{"formula": "KV3O7", "sg": "Pmmn", "xc": "r²SCAN+U", "atomic volume [A^3/atom]": 14.9}
{"formula": "MgNi2Sb", "sg": "Fm-3m", "case": "(110) surface, no spin", "xc": "DFT (r2SCAN)", "γ_surf [J/m²]": 0.85}
{"formula": "Nb3W5", "sg": "No. 166", "case": "(11-23) facet", "xc": "DFT (r2SCAN)", "γ_surf [J/m²]": 3.43}
{"formula": "InAsTe", "sg": "No. 62", "xc": "r²SCAN+rVV10", "formation energy [eV per atom]": -0.24}
{"formula": "hemimorphite (Zn4Si2O7(OH)2·H2O)", "xc": "G₀W₀@r²SCAN (with r²SCAN's spin-orbit coupling added)", "smallest direct bandgap in single-shot GW (G₀W₀) with spin–orbit effects [eV]": 6.79, "calculated Eg,dir − Eg (G0W0+SOC) [eV]": 0.26}
{"formula": "Ba8Cu8O19", "sg": "No. 1", "case": "neutral V_O center, O-rich", "xc": "DFT (r2SCAN)", "energy of formation [eV]": 0.84}
{"formula": "GaTaF6", "sg": "Fm-3m", "case": "temperature: 300", "xc": "self-consistent phonons (a learned potential corrected by r²SCAN, on DFT's structure as the potential relaxed it when warm)", "SCPH lowest static phonon frequency of the superlattice at 300 K with an interatomic potential corrected to the r2SCAN level [cm-1]": -17, "static frequency of the softest cell-doubling mode at 300 K (SCPH, r2SCAN-corrected potential) [cm-1]": -15, "lowest static optical phonon frequency at Γ (SCPH, r²SCAN-corrected potential, 300 K) [cm-1]": -10, "anharmonicity measure σ including zero-point motion at 300 K from SCPH with an r2SCAN-corrected potential": 0.44, "volume at 300 K from SCPH with an r2SCAN-corrected machine-learned potential [A^3/atom]": 23.02, "σ^A (300 K, SCPH, r2SCAN-corrected MLIP, no zero-point motion)": 0.48}
{"formula": "tetragonal Ta", "sg": "No. 136", "xc": "DFT (r2SCAN)", "volumetric mass density [g cm⁻³]": 16.30, "signed distance to the hull of all other phases (positive above) [meV atom⁻¹]": -10, "cohesion energy [eV per atom]": 7.97, "D(EF) [per eV per atom]": 0.69, "measured": "density 16.326 g/cm³ (β); Ta (bcc, Im-3m): cohesive energy 8.1 eV per atom"}
{"formula": "Sc7ZrN8", "sg": "No. 225", "xc": "DFT (r2SCAN)", "volumetric mass density [g cm⁻³]": 4.70, "signed distance to the hull of all other phases (positive above) [meV atom⁻¹]": -3, "cohesion energy [eV per atom]": 6.69, "D(EF) [per eV per atom]": 0.11}
{"formula": "Sr2NbO4", "sg": "No. 139", "xc": "r²SCAN+rVV10", "elastic shear modulus [GPa]": 71, "Young modulus [GPa]": 183}
{"formula": "Zn2InPN4", "sg": "No. 31", "xc": "DFT (r2SCAN)", "bulk modulus B [GPa]": 180}
{"formula": "Li3AuS2", "sg": "No. 72", "xc": "r²SCAN+rVV10", "magnetic moment per atom [μB per atom]": 0.00}